DFT results

Task: estimate the mBEEF result for WRhAl (P3$_1$12).
Answer: ΔE$_f$ -0.32 eV/atom

Task: estimate the N12-SX result for In$_4$GaP$_5$ (I$\bar{4}$).
Answer: computed lowest direct band-gap energy E$_{dir}$ 1.800 eV
Experiment gives Ga0.2In0.8P (alloy, F-43m) a band gap of 1.54 eV (single crystal, 300 K, direct, absorption).

Q: What does r2SCAN give for Mg$_2$Cd$_2$HgTe$_5$ (R3m) (-3.6% (0001) biaxial strain, out-of-plane dimension fixed)?
A: The minimum optical phonon frequency ω$_{min}$ at the Γ point (imaginary modes negative) is 15.17 cm^-1.

Q: What does r2SCAN give for Zr$_2$GeC (R$\bar{3}$m)?
A: The ΔE$_f$ is -0.88 eV/atom.

Task: estimate the r2SCAN+rVV10 result for NaLiPd$_3$O$_4$ (Imm2) (remark: doubtful: the cell and its end members may not have kept one structure).
Answer: ΔE$_{mix}$ vs. Immm Na$_2$Pd$_3$O$_4$ and Immm Li$_2$Pd$_3$O$_4$ 8.752 meV/atom

Q: What does PET-OMAD-S (machine-learned potential) give for Pb2Hg4STe5 (P3m1) (remark: without LO-TO splitting)?
A: The top zone-centre optical mode is 182 cm^-1.

Q: What does PBEsol give for Ti3VC2 (R-3m) (on the lattice of Ti3TaC2)?
A: The density of electronic states g(E) within roughly 0.4 eV on either side of the Fermi level is 0.733 states/eV per atom.

Q: What does r2SCAN give for InGa$_2$AlSb$_4$ (I$\bar{4}$) (uniaxial strain ε = +3% along [110])?
A: The computed E$_g$ is 0.50 eV.

Task: estimate the PBEsol result for KRbS (P6$_3$/mmc).
Answer: computed lowest direct band-gap energy E$_{dir}$ 1.929 eV

Q: What does PBEsol give for Pb3ZnSSe3 (Amm2) (remark: doubtful: the gap is so narrow that the bands may be inverted)?
A: The harmonic average of the effective mass of holes over crystal directions is 0.198 m₀.

Task: estimate the r2SCAN result for LaNi3Zn2 (P6/mmm).
Answer: ρ$_{calc}$ 8.099 g/cm^3, mean nearest-neighbour (NN) spacing 2.540 Å, a 5.250 Å, c 3.828 Å and mean distance between the nickel site and the 8 closest atoms 2.533 Å

Task: estimate the PBEsol result for Sc$_2$FeCuCo$_4$C$_2$ (I4/mmm) (at 8 gigapascals).
Answer: computed E$_g$ 0.00 eV

Q: What does LDA give for hcp cadmium (P6$_3$/mmc) (at 6 gigapascals) (remark: doubtful: the k-mesh, or the interpolation on it, may be too coarse)?
A: The density of electronic states g(E) within roughly 0.2 eV on either side of the Fermi level is 0.309 states/eV per atom, the Fermi velocity averaged over the Fermi surface is 11.40 10⁵ m/s, the free-carrier plasma energy averaged over all directions is 8.570 eV, the basal-plane Drude plasma energy ħω_p is 7.721 eV, the Drude plasma energy ħω_p along the c axis is 10.06 eV and the ρ × λ (directional average) is 9.454 10⁻¹⁶ Ω m².

Task: estimate the r2SCAN result for NaRbK$_2$OI$_2$ (I4mm).
Answer: electron band mass 0.36 m₀

Task: estimate the optB88-vdW result for CsNa$_2$InCl$_6$ (R3).
Answer: electron band mass 0.71 m₀

Task: estimate the HSE06 result for LaBrClI (Pm) (remark: without LO-TO splitting).
Answer: top zone-centre optical mode 207 cm^-1

Q: What does MACE-MPA-0 (machine-learned potential) give for Ac$_4$N$_2$Se$_3$ (C2/m) (remark: doubtful: it relaxed to a cell whose proportions differ from the given one's by over 8%)?
A: The mean atomic volume is 29.8 Å3/atom.

Task: estimate the HISS result for Hf$_3$Al$_2$B$_4$ (R32) (uniaxial strain ε = +1.6% along [1$\bar{1}$00]).
Answer: density of electronic states g(E) within roughly 0.2 eV on either side of the Fermi level 0.106 states/eV per atom, strain energy per atom 3.186 meV/atom and uniaxial stress σ (positive in tension) 5.279 GPa

Task: estimate the r2SCAN result for B1 hafnium nitride (remark: without LO-TO splitting).
Answer: top zone-centre optical mode 493 cm^-1

Q: What does rev-vdW-DF2 give for La$_2$GeSi (Pmc2$_1$)?
A: The mean atomic volume is 25.9 Å3/atom.

Q: What does LDA give for YZnNS (R-3m)?
A: The computed lowest direct band-gap energy E$_{dir}$ is 0.894 eV.

Q: What does HSE06 give for MgHg$_3$S$_2$Se$_2$ (R$\bar{3}$m)?
A: The computed E$_g$ is 0.00 eV.

Task: estimate the r2SCAN result for GaAl$_2$N$_3$ (I4/mmm) ((001) plane strained biaxially by -0.8%) (remark: without LO-TO splitting).
Answer: top zone-centre optical mode 741 cm^-1

Task: estimate the PBEsol result for Ga$_4$N$_2$PAs (R3m) (in the Al$_4$N$_2$PAs lattice) (remark: without LO-TO splitting).
Answer: top zone-centre optical mode 625 cm^-1

Task: estimate the r2SCAN result for gallium tantalate (C2/m) (remark: doubtful).
Answer: electron band mass 1.50 m₀

Task: estimate the HSE06 result for ScFeGa5 (P4/mmm).
Answer: mean atomic volume 15.9 Å3/atom

Q: What does PET-OMat-S (machine-learned potential) give for Ba$_2$NiGe (R3m)?
A: The ΔE$_f$ is -0.35 eV/atom.

Q: What does revPBE0 give for ScGaAlN$_3$ (Imm2) (uniaxial strain ε = +0.75% along [010])?
A: The computed lowest direct band-gap energy E$_{dir}$ is 4.145 eV.

Q: What does r2SCAN give for CaLaTi$_4$Ir$_6$ (I4/mmm)?
A: The density of electronic states g(E) within roughly 0.4 eV on either side of the Fermi level is 0.501 states/eV per atom, the highest zone-center phonon frequency of the computed cell is 333.0 cm^-1 and the ΔE$_{mix}$ vs. P4/mmm CaTi$_2$Ir$_3$ and P4/mmm LaTi$_2$Ir$_3$ is 5.390 meV/atom.

Q: What does PET-OMAD-S+D3(BJ) (machine-learned potential) give for Hf2SnSSe5 (P3m1) (remark: without LO-TO splitting)?
A: The top zone-centre optical mode is 294 cm^-1.

Task: estimate the r2SCAN result for Ba$_2$ZrTiO$_6$ (Fm$\bar{3}$m) (+1.5% strain along [111], no Poisson relaxation) (remark: without LO-TO splitting).
Answer: top zone-centre optical mode 762 cm^-1

Task: estimate the LDA (VWN) result for MnOsAl (P4/nmm) (-2% uniaxial strain along [100]).
Answer: density of electronic states g(E) within roughly 0.2 eV on either side of the Fermi level 0.871 states/eV per atom